DFT results

| formula | symmetry | case | method | remark | result |
|---|---|---|---|---|---|
| MeSH adsorbed on 4H-SiC(0001), with one OH on each top Si atom | - | undissociated, 1.02 molecules/nm² | RPBE-D3//r²SCAN+rVV10 | not checked against measurements; an idealized termination | adsorption energy, negative when adsorption is favourable -0.27 eV |
| amorphous In-Ga-Zn-O (In:Ga:Zn = 1:3:2) | - | Ga atom (bonded to 5 O at 1.83 to 2.34 Å), sample 4, generated by quenching, no defect introduced | LAK on r²SCAN geometries | such values missed their lab check; a learned potential made the glass | C_Q(⁷¹Ga) 22.7 MHz |
| the reaction Ti(N(CH3)2)2(NH)Cl2* → Ti(N(CH3)2)2(HCl)NCl* on N/Ti-terminated TiN(100) | - | - | rev-vdW-DF2 | this method missed its lab check | ETS − EIS, with the adsorbed reactant as initial state 1.84 eV |
| reaction Hf(N(CH3)2)4(NH)* → Hf(N(CH3)2)4* + NH* on Hf/N-terminated HfN(100) | - | - | RPBE//rev-vdW-DF2 | the program warned about an electronic state | ETS − EIS, with the adsorbed reactant as initial state 1.92 eV |
| reaction Mo(CH2CHCH2)Cp(CO)2(g) + 18 H2O(g) → Mo(s) + 10 CO2(g) + 23 H2(g) | - | - | ωB97M(2) with measured sublimation enthalpies | the same calculation in ωB97M-V missed its lab check | reaction enthalpy at 298 K 5.95 eV |
| IrGe4 | P3121 | r2SCAN structure | HSE06 | - | product of bulk resistivity and electron mean free path for current along a, with constant mean free path 126 ×10⁻¹⁶ Ω m²; ρ₀λ product along c (constant mean free path approximation) 23.4 ×10⁻¹⁶ Ω m²; ρ0λ from the directionally averaged conductivity in the constant-mean-free-path approximation 51.1 ×10⁻¹⁶ Ω m² |
| gas-phase reaction Ba(Me-amd)2 + H2O → Ba(OH)(Me-amd) + HMe-amd | - | Me-amd: N,N'-dimethylacetamidinato | CCSD(T)//PBE0-D3(BJ) | not checked against measurements | reaction enthalpy ΔHr at T = 298 K 19.7 kJ/mol |
| beta-gallia | - | platinum incorporated on the gallium sublattice (PtGa), at the Ga site with 6 O neighbors (average distance 2.00 Å), spin moment 0 μB in the +1 charge state and 1 μB in the 0 charge state | HSE06 | such values missed their lab check | E_rel (q = +1, from the q = 0 geometry) 1.58 eV; mean number of phonons emitted (Huang–Rhys factor) on relaxing in charge state +1 from the charge 0 geometry 28; effective mode energy in charge state +1, one-dimensional +1/0 configuration coordinate 53 meV; effective mode energy in charge state 0, one-dimensional +1/0 configuration coordinate 40 meV |
| two-atom system of uncharged Ne and Mg in free space | - | lowest-energy state found, μ > 0 for Mg(δ+) polarity | scalar-relativistic r²SCAN | - | permanent dipole moment (PDM) at R = 1.4 Å -2.97 D; permanent dipole moment (PDM) at R = 1.5 Å -2.94 D; permanent dipole moment (PDM) at R = 1.6 Å -2.87 D; permanent dipole moment (PDM) at R = 1.8 Å -2.60 D; permanent dipole moment (PDM) at R = 2 Å -2.22 D; permanent dipole moment (PDM) at R = 2.2 Å -1.79 D |
| SiIN(CH₃)₂ adsorbed on the Si-terminated TaSi₂(10-12) surface | - | - | r²SCAN+rVV10//rev-vdW-DF2 | the same calculation in rev-vdW-DF2 missed its lab check | formation energy relative to CH₄(g), NH₃(g), SiH₄(g), HI(g) and H₂(g) -0.69 eV |
| Mn at the (10-11)[1-210] symmetric tilt grain boundary in hcp Ru | - | substituting on the most open Ru site, one solute atom per 0.66 nm² | r²SCAN | this method missed its lab check | dopant or impurity segregation energy, bulk Ru substitutional site as zero (negative if trapped) -0.05 eV |
| gas-phase dissociation SiCl4(PMe3)⁻ → SiCl3(PMe3)⁻ (as loosely held pieces) + Cl | - | - | ωB97M-V//ωB97X-D3(BJ) | not checked against measurements | reaction energy for dissociation at 0 K 2.21 eV |
| polar orthorhombic (Pca21) Hf0.5Zr0.5O2 with Sc on 12.5% of the cation sites and compensating vacancies on 3.12% of the O sites | - | (001) film at 0% biaxial strain, one quasi-random Hf14Zr14Sc4O62 cell, single domain, axis 1 the long one and 3 along the polarization as counted from fluorite | r²SCAN | not checked against measurements | piezoelectric modulus e31 -0.24 C/m²; piezoelectric modulus e32 -1.37 C/m²; piezoelectric modulus e15 0.00 C/m²; piezoelectric modulus e24 0.73 C/m² |
| OsSi (osmium monosilicide) | Pm-3m, cubic | silicon monovacancy (VSi) | RPBE + transition-state theory with r²SCAN vibrations | the same calculation in r2SCAN missed its lab check on diffusion in compounds | log10 Dd (Dd in cm²/s, diffusivity of the defect itself, T = 300 °C) -18.0 |
| H₂O₂ adsorbate on non-crystalline SiO₂ with an areal density of 4.1 Si-CH₃ groups per nm² | - | undissociated, 0.69 molecules/nm² | r²SCAN+rVV10 | one small patch, and a learned potential made the glass; at best metastable, as a reacted form is lower in r2SCAN+rVV10 | E_def(surface) 0.06 eV; adsorbate deformation energy 0.03 eV; interaction energy (E_int) of the distorted fragments, adsorbate and surface -0.66 eV; non-local van der Waals contribution to the adsorption energy -0.21 eV; change in zero-point energy upon adsorption 0.07 eV; highest normal-mode wavenumber of the adsorbate in the harmonic approximation 3650 cm-1 |
| bare RuAl (110) substrate | - | C atom (bonded to H and 2 C, and to Ru of the surface) of intact adsorbed NiCp2, at a coverage of 1.00/nm² | r²SCAN+rVV10 | partly dissociated, with a bond stretched by over 18% | C–H bond length 1.09 Å; length of the C–C bond 1.46 Å; C–Ru(surf) bond length 2.26 Å; height z (z = 0 at the top heavy atom of the adsorbate-free surface) 2.3 Å |
| one Mo atom on free-standing pristine graphene, at 6% biaxial tension | - | - | rev-vdW-DF2 on r²SCAN+rVV10 geometries | not checked against measurements; assumes that the spin changes freely | barrier to cross the sheet from its landing position 3.73 eV |
| TiNi₂Cu | Pmmn, orthorhombic | r2SCAN-relaxed structure, a < c < b | LAK + Boltzmann transport with a constant mean free path | not checked against measurements | Δρ⊥/ρ0 (orbital, averaged over three axes, Bλ = 100 T·nm) 0.66 %; Δρ⊥/ρ0 (orbital, averaged over three axes, Bλ = 1000 T·nm) 26 %; longitudinal orbital MR ratio [ρ(B) − ρ(0)]/ρ(0) at Bℓ = 100 T nm, three-axis mean 0.27 %; longitudinal orbital MR ratio [ρ(B) − ρ(0)]/ρ(0) at Bℓ = 1000 T nm, three-axis mean 7.3 % |
| melt-quenched amorphous InGaZnO₄ (quench rate 270 K/ps) | - | O atom (bonded to 2 In, 1 Ga and 1 Zn at 1.88 to 2.21 Å), sample 8, generated by quenching, no defect introduced | r²SCAN | such values missed their lab check; a learned potential made the glass | ¹⁷O quadrupolar coupling constant C_Q -3.30 MHz; electric field gradient asymmetry parameter 0.22 |
| hydroxylated monoclinic ZrO2(-111), with 4.5 bridging OH per nm² | - | reaction butanal → C4H7O* + H* (as an enolate), 1.33 nm² cell | ωB97M-V//r²SCAN+rVV10 | r2SCAN+rVV10 missed its lab check on barriers | apparent activation energy relative to the separated reactants -0.50 eV |
| amorphous In-Ga-Zn-O (In:Ga:Zn = 1:2:1) | - | O atom (bonded to 2 In and 1 Ga at 1.86 to 2.13 Å) (the lower in coupling of 2 such), sample 4, generated by quenching, no defect introduced | r²SCAN | such values missed their lab check; a learned potential made the glass | ¹⁷O quadrupolar coupling constant C_Q 4.50 MHz; electric field gradient asymmetry parameter 0.38 |
| NiSi (nickel monosilicide) | Pnma, orthorhombic | germanium incorporated on the silicon sublattice (GeSi), rich limits from the elemental reference phases or the onset of spontaneous vacancy formation, neglecting secondary compound phases | optB86b-vdW on r²SCAN geometries | not checked against measurements | solution energy of Ge under Ni-rich conditions, relative to bulk Ge -0.55 eV; solution energy of Ge under Si-rich conditions, relative to bulk Ge 0.43 eV |
| monoclinic HfO2 | P21/c | interstitial Li | DD-RSH-CAM | a lower state may be missing; the carriers may be the host's own; a further charge may be stable; this method missed its lab check | highest stable charge state 1 e; lowest stable charge state q 0.00 e |
| the gas-phase dissociation SiMe2I → SiMe2 + I | - | - | ωB97M-V//ωB97X-D3(BJ) | not checked against measurements | 0 K bond dissociation energy 2.16 eV |